With DFT (PBEsol), we obtain for a sheet of TaMoSe4 an electronic DOS in a window of about ±0.4 eV centered on the Fermi energy of 0.561 states/eV per atom.
Calculations on a neutral vacant Pt site (next to 4 Co and 8 Cu) in intermetallic Co3Pt2Cu3 (#47) (32-atom cell, from the pure elements) with PET-OMat-S (machine-learned potential) yield an E_form of 1.8 eV.
Calculations on the (001) surface of PtCu (I41/amd) (3.8 Å film) with hybrid DFT (HSE06) yield an electronic DOS in a window of about ±0.2 eV centered on the Fermi energy of 0.603 states/eV per atom.
With hybrid DFT (HSE06), we obtain for the (11-20) surface plane of barium gold nitride Ba2AuN (#166) (10.0 Å film) a theoretical lowest direct band-gap energy E_dir of 1.005 eV.
Calculations on a neutral S vacancy (next to 1 Re and 2 Ta) in a sheet of TaMoReS6 (27-atom cell, from the pure elements) with DFT (PBEsol) yield an E_form of 2.8 eV.
With DFT (r2SCAN), we obtain for a thin film exposing the (001) face of intermetallic Co2Pt (about 11 Å thick, with Ni for the outermost Co) a net magnetization of 1.2 μ_B/atom.
Calculations on Sn substituting for Al in ScW2Al4 (I4/mmm) (1 in 16) with hybrid DFT (HSE06) (remark: doubtful: it includes the strain energy of another functional's geometry) yield a substitution energy E_sub of 1.1 eV.
With r2SCAN+rVV10, we obtain for GeSi5(001) surface (#13) (12.3 Å film, hydrogen-capped) (remark: doubtful: the cells may differ in a second way, such as a distortion that only some of them made, so their differences needn't come from the stated change) an E_surf with the bulk solid and H2 molecules as reference states of 0.423 J m-2.